Computed values

Fe2NiAu in P4mm was studied in r²SCAN, where its first-neighbor distance r(Fe–Ni) equals 2.43 Å, its shortest Fe–Fe bond length equals 2.51 Å and its first-neighbor distance r(Ni–Au) equals 2.68 Å.